Calculated properties

Q: What does r2SCAN+rVV10 give for tin thiohypodiphosphate (space group Cc)?
A: The net magnetic moment is 0.00 μB/atom.

Q: What does r2SCAN+rVV10 give for La2MgPdO6 (space group R-3)?
A: The net magnetic moment is 0.00 μB/atom.

Task: estimate the r2SCAN result for LuBeGe (space group P6_3/mmc).
Answer: net magnetic moment 0.00 μB/atom

Q: What does r2SCAN give for lithium metatitanate (space group P3_112)?
A: The net magnetic moment is 0.00 μB/atom.

Q: What does r2SCAN give for SrYMn2O6 (space group P2_1/m)?
A: The net magnetic moment is 0.70 μB/atom.

Q: What does r2SCAN+rVV10 give for NaAcS2 (space group I4_1/amd)?
A: The net magnetic moment is 0.00 μB/atom.

Task: estimate the r2SCAN+D4 result for NH4SF3 (space group P1).
Answer: net magnetic moment 0.00 μB/atom

Q: What does r2SCAN give for ScCoH6 (space group C2/c)?
A: The net magnetic moment is 0.00 μB/atom.

Task: estimate the r2SCAN result for Heusler ScNi2Al.
Answer: net magnetic moment 0.00 μB/atom

Task: estimate the r2SCAN result for Tl3MgOF5 (space group I4mm).
Answer: net magnetic moment 0.00 μB/atom

Q: What does r2SCAN give for anti-CdCl2-type Cs2O (space group R-3m)?
A: The net magnetic moment is 0.00 μB/atom.

Q: What does r2SCAN+rVV10 give for Bi2MoO5Br2 (space group Amm2)?
A: The net magnetic moment is 0.00 μB/atom.